{"formula": "BaAsSe₃", "sg": "#14", "xc": "r2SCAN+rVV10", "r.m.s. amplitude of vibration of selenium parallel to the a axis at 298 K [Å]": 0.142, "b-axis RMS displacement of Se at 298 K [Å]": 0.146, "rms displacement of Se along c at 298 K [Å]": 0.130}
{"formula": "Li₈SnO₆", "sg": "#148", "xc": "r2SCAN meta-GGA", "rms displacement of Li along c at 298 K [Å]": 0.106, "u_rms,⊥c(Li, 298 K) [Å]": 0.107, "rms displacement of Sn along c at 298 K [Å]": 0.057, "u_rms,⊥c(Sn, 298 K) [Å]": 0.058, "rms displacement of O along c at 298 K [Å]": 0.079, "u_rms,⊥c(O, 298 K) [Å]": 0.078}
{"formula": "Ba₃Mg₂Cu₂Sb₄", "sg": "#164", "xc": "r2SCAN+rVV10", "rms displacement of Ba along c at 298 K [Å]": 0.102, "u_rms,⊥c(Ba, 298 K) [Å]": 0.102, "rms displacement of Mg along c at 298 K [Å]": 0.108, "u_rms,⊥c(Mg, 298 K) [Å]": 0.109, "rms displacement of Cu along c at 298 K [Å]": 0.122, "u_rms,⊥c(Cu, 298 K) [Å]": 0.110}
{"formula": "Na2Si2O5", "sg": "Pbcn", "xc": "r2SCAN meta-GGA", "r.m.s. amplitude of vibration of oxygen parallel to the a axis at 298 K [Å]": 0.114, "b-axis RMS displacement of O at 298 K [Å]": 0.103, "rms displacement of O along c at 298 K [Å]": 0.121}
{"formula": "Sr2B2O5", "sg": "P21/c", "xc": "r2SCAN meta-GGA", "r.m.s. amplitude of vibration of oxygen parallel to the a axis at 298 K [Å]": 0.116, "b-axis RMS displacement of O at 298 K [Å]": 0.090, "rms displacement of O along c at 298 K [Å]": 0.104}
{"formula": "Na₄RuH₆", "sg": "#167", "xc": "r2SCAN meta-GGA", "rms displacement of Na along c at 298 K [Å]": 0.157, "u_rms,⊥c(Na, 298 K) [Å]": 0.152, "rms displacement of Ru along c at 298 K [Å]": 0.101, "u_rms,⊥c(Ru, 298 K) [Å]": 0.101, "rms displacement of H along c at 298 K [Å]": 0.174, "u_rms,⊥c(H, 298 K) [Å]": 0.177}
{"formula": "La₂YSbO₇", "sg": "#74", "xc": "r2SCAN meta-GGA", "r.m.s. amplitude of vibration of antimony parallel to the a axis at 298 K [Å]": 0.055, "b-axis RMS displacement of Sb at 298 K [Å]": 0.052, "rms displacement of Sb along c at 298 K [Å]": 0.054, "r.m.s. amplitude of vibration of oxygen parallel to the a axis at 298 K [Å]": 0.090, "b-axis RMS displacement of O at 298 K [Å]": 0.080, "rms displacement of O along c at 298 K [Å]": 0.083}
{"formula": "CaLu₂O₄", "sg": "#62", "xc": "r2SCAN meta-GGA", "r.m.s. amplitude of vibration of calcium parallel to the a axis at 298 K [Å]": 0.091, "b-axis RMS displacement of Ca at 298 K [Å]": 0.085, "rms displacement of Ca along c at 298 K [Å]": 0.085, "r.m.s. amplitude of vibration of lutetium parallel to the a axis at 298 K [Å]": 0.068, "b-axis RMS displacement of Lu at 298 K [Å]": 0.058, "rms displacement of Lu along c at 298 K [Å]": 0.064}
{"formula": "Cs₃AlO₃", "sg": "#14", "xc": "r2SCAN meta-GGA", "r.m.s. amplitude of vibration of cesium parallel to the a axis at 298 K [Å]": 0.155, "b-axis RMS displacement of Cs at 298 K [Å]": 0.165, "rms displacement of Cs along c at 298 K [Å]": 0.153, "r.m.s. amplitude of vibration of aluminum parallel to the a axis at 298 K [Å]": 0.107, "b-axis RMS displacement of Al at 298 K [Å]": 0.131, "rms displacement of Al along c at 298 K [Å]": 0.110}
{"formula": "SrRu₂O₈", "sg": "#148", "xc": "r2SCAN meta-GGA", "rms displacement of Sr along c at 298 K [Å]": 0.145, "u_rms,⊥c(Sr, 298 K) [Å]": 0.121, "rms displacement of Ru along c at 298 K [Å]": 0.141, "u_rms,⊥c(Ru, 298 K) [Å]": 0.122, "rms displacement of O along c at 298 K [Å]": 0.182, "u_rms,⊥c(O, 298 K) [Å]": 0.161}
{"formula": "KN5", "sg": "Pnma", "xc": "r2SCAN meta-GGA", "r.m.s. amplitude of vibration of potassium parallel to the a axis at 298 K [Å]": 0.174, "b-axis RMS displacement of K at 298 K [Å]": 0.151, "rms displacement of K along c at 298 K [Å]": 0.172, "r.m.s. amplitude of vibration of nitrogen parallel to the a axis at 298 K [Å]": 0.198, "b-axis RMS displacement of N at 298 K [Å]": 0.171, "rms displacement of N along c at 298 K [Å]": 0.194}
{"formula": "Ba2SnS3F2", "sg": "Pnma", "xc": "r2SCAN meta-GGA", "r.m.s. amplitude of vibration of sulfur parallel to the a axis at 298 K [Å]": 0.109, "b-axis RMS displacement of S at 298 K [Å]": 0.108, "rms displacement of S along c at 298 K [Å]": 0.118, "r.m.s. amplitude of vibration of fluorine parallel to the a axis at 298 K [Å]": 0.113, "b-axis RMS displacement of F at 298 K [Å]": 0.114, "rms displacement of F along c at 298 K [Å]": 0.115}
{"formula": "Ba2MnTiO6", "sg": "R-3m", "xc": "r2SCAN+U", "rms displacement of Ba along c at 298 K [Å]": 0.083, "u_rms,⊥c(Ba, 298 K) [Å]": 0.073, "rms displacement of Mn along c at 298 K [Å]": 0.055, "u_rms,⊥c(Mn, 298 K) [Å]": 0.059, "rms displacement of Ti along c at 298 K [Å]": 0.059, "u_rms,⊥c(Ti, 298 K) [Å]": 0.063}
{"formula": "AgScZrSe₄", "sg": "#74", "xc": "r2SCAN+rVV10", "r.m.s. amplitude of vibration of zirconium parallel to the a axis at 298 K [Å]": 0.106, "b-axis RMS displacement of Zr at 298 K [Å]": 0.128, "rms displacement of Zr along c at 298 K [Å]": 0.110, "r.m.s. amplitude of vibration of selenium parallel to the a axis at 298 K [Å]": 0.105, "b-axis RMS displacement of Se at 298 K [Å]": 0.110, "rms displacement of Se along c at 298 K [Å]": 0.104}
{"formula": "CsK4I5", "sg": "Immm", "xc": "r2SCAN+rVV10", "r.m.s. amplitude of vibration of iodine parallel to the a axis at 298 K [Å]": 0.188, "b-axis RMS displacement of I at 298 K [Å]": 0.191, "rms displacement of I along c at 298 K [Å]": 0.185}
{"formula": "Rb₃TaO₄", "sg": "#62", "xc": "r2SCAN meta-GGA", "r.m.s. amplitude of vibration of oxygen parallel to the a axis at 298 K [Å]": 0.169, "b-axis RMS displacement of O at 298 K [Å]": 0.165, "rms displacement of O along c at 298 K [Å]": 0.173}
{"formula": "Rb₂FeF₅", "sg": "#62", "xc": "r2SCAN+U", "r.m.s. amplitude of vibration of rubidium parallel to the a axis at 298 K [Å]": 0.135, "b-axis RMS displacement of Rb at 298 K [Å]": 0.123, "rms displacement of Rb along c at 298 K [Å]": 0.132, "r.m.s. amplitude of vibration of iron parallel to the a axis at 298 K [Å]": 0.097, "b-axis RMS displacement of Fe at 298 K [Å]": 0.090, "rms displacement of Fe along c at 298 K [Å]": 0.095}
{"formula": "Cs₂NaCoF₆", "sg": "#12", "xc": "r2SCAN+U", "r.m.s. amplitude of vibration of cobalt parallel to the a axis at 298 K [Å]": 0.097, "b-axis RMS displacement of Co at 298 K [Å]": 0.098, "rms displacement of Co along c at 298 K [Å]": 0.097, "r.m.s. amplitude of vibration of fluorine parallel to the a axis at 298 K [Å]": 0.132, "b-axis RMS displacement of F at 298 K [Å]": 0.136, "rms displacement of F along c at 298 K [Å]": 0.136}
{"formula": "Sr3FeN3", "sg": "P63/m", "xc": "r2SCAN meta-GGA", "rms displacement of Sr along c at 298 K [Å]": 0.085, "u_rms,⊥c(Sr, 298 K) [Å]": 0.092, "rms displacement of Fe along c at 298 K [Å]": 0.079, "u_rms,⊥c(Fe, 298 K) [Å]": 0.076, "rms displacement of N along c at 298 K [Å]": 0.097, "u_rms,⊥c(N, 298 K) [Å]": 0.093}
{"formula": "Y₂S₃", "sg": "#62", "xc": "r2SCAN meta-GGA", "r.m.s. amplitude of vibration of yttrium parallel to the a axis at 298 K [Å]": 0.079, "b-axis RMS displacement of Y at 298 K [Å]": 0.073, "rms displacement of Y along c at 298 K [Å]": 0.089, "r.m.s. amplitude of vibration of sulfur parallel to the a axis at 298 K [Å]": 0.081, "b-axis RMS displacement of S at 298 K [Å]": 0.082, "rms displacement of S along c at 298 K [Å]": 0.085}
{"formula": "BaPtV₂O₈", "sg": "#147", "xc": "r2SCAN meta-GGA", "rms displacement of O along c at 298 K [Å]": 0.112, "u_rms,⊥c(O, 298 K) [Å]": 0.104}
{"formula": "olivine-type LiMnAsO₄", "xc": "r2SCAN+U", "r.m.s. amplitude of vibration of lithium parallel to the a axis at 298 K [Å]": 0.177, "b-axis RMS displacement of Li at 298 K [Å]": 0.141, "rms displacement of Li along c at 298 K [Å]": 0.128, "r.m.s. amplitude of vibration of manganese parallel to the a axis at 298 K [Å]": 0.081, "b-axis RMS displacement of Mn at 298 K [Å]": 0.084, "rms displacement of Mn along c at 298 K [Å]": 0.089}
{"formula": "InAlSb2", "sg": "R3m", "xc": "r2SCAN+rVV10", "rms displacement of In along c at 298 K [Å]": 0.118, "u_rms,⊥c(In, 298 K) [Å]": 0.124, "rms displacement of Al along c at 298 K [Å]": 0.112, "u_rms,⊥c(Al, 298 K) [Å]": 0.111, "rms displacement of Sb along c at 298 K [Å]": 0.107, "u_rms,⊥c(Sb, 298 K) [Å]": 0.109}
{"formula": "RhO(OH)", "sg": "Pmn21", "xc": "r2SCAN meta-GGA", "r.m.s. amplitude of vibration of hydrogen parallel to the a axis at 298 K [Å]": 0.124, "b-axis RMS displacement of H at 298 K [Å]": 0.115, "rms displacement of H along c at 298 K [Å]": 0.119}